Calculated properties

According to rev-vdW-DF2, atomic H on acac-precovered Ru(10$\bar{1}$5) (1.8 acac/nm²) (1.69 nm² cell, acac: acetylacetonate) has a shortest H–Ru bond length between adsorbate and surface of 1.88 Å.